DFT results

Calculations on gaseous BMe3(OMe2) (name: (dimethyl ether)trimethylboron) with B2GP-PLYP-D3(BJ)//ωB97X-D3(BJ) (remark: not checked against measurements) yield a vertical ionization potential of 9.74 eV and an adiabatic ionisation potential (AIP) of 8.22 eV.